MgTe (Fm-3m) by HSE06+D3 (remark: doubtful: two programs disagree under rev-vdW-DF2) => E − E(P-3m1) -23.35 meV per atom
CdI2-type nickel dioxide, initial space group C2/m by DFT-LDA => E − E(P-3m1) -0.37 meV per atom